| crystal | symmetry | system | theory | remark | substitution energy [eV] |
|---|---|---|---|---|---|
| ordered Cd0.2Zn0.8O | I-4m2, tetragonal | gallium-for-cadmium substitution (GaCd), substituted fraction x = 1/5 | HSE06 | doubtful: it includes the strain energy of another functional's geometry | -1.64 |